First-principles data

## Zr2MoRu5B2 in P4/mbm
r2SCAN results
unscreened Drude plasma frequency ħω_p: 2.55 eV
minimum unscreened ħω_p over polarizations: 2.25 eV
lowest plasmon frequency: 22.32 eV
solar absorptivity of the opaque material: 43 %
visible light transmittance of a 10 nm film: 12 %
spectral extent of optical hyperbolicity: 0.00 eV

## Ag3GeS4 in I-42m
r2SCAN results
ΔEf: -0.23 eV/atom

## TlNiVBr6 in C2
r2SCAN+U+rVV10 results
V-site Vzz: -6.20 ×10²¹ V/m²
electric field gradient asymmetry η at the vanadium nucleus: 0.94
magnitude of e²qQ/h at the V site: 7.79 MHz
frequency of the uppermost V NQR line: 1.51 MHz

## Ta3SnC2 in P63/mmc
r2SCAN results
orbital-resolved DOS at EF for Ta 5d (eV⁻¹ per Ta atom): 0.54
orbital-resolved DOS at EF for Sn 5s (eV⁻¹ per Sn atom): 0.081
orbital-resolved DOS at EF for Sn 5p (eV⁻¹ per Sn atom): 0.19
orbital-resolved DOS at EF for C 2p (eV⁻¹ per C atom): 0.094

## KAu2O4 in I41/a
HSE06 results
calculated Eg (one spin channel): 3.51 eV

## TmCoGe in Pnma
r2SCAN results
Tm 5d electron count per atom (filled states): 2.3
mean energy of the filled thulium 5d states measured from the Fermi level: -2.69 eV
Co 3d electron count per atom (filled states): 7.9
mean energy of the filled cobalt 3d states measured from the Fermi level: -1.96 eV
Ge 4s electron count per atom (filled states): 1.3
mean energy of the filled germanium 4s states measured from the Fermi level: -9.21 eV

## Sc4Mg3Cu in P4/mmm
r2SCAN results
mean Bader charge on scandium atoms: 0.99 e
mean Bader charge on magnesium atoms: -0.57 e
mean Bader charge on copper atoms: -2.23 e

## SnSb in I4mm
r2SCAN+rVV10 results
Sn-site Vzz: -3.87 ×10²¹ V/m²
electric field gradient asymmetry η at the tin nucleus: 0.00
Sb-site Vzz: -8.81 ×10²¹ V/m²
electric field gradient asymmetry η at the antimony nucleus: 0.00
magnitude of e²qQ/h at the Sb site: 116 MHz
frequency of the uppermost Sb NQR line: 34.7 MHz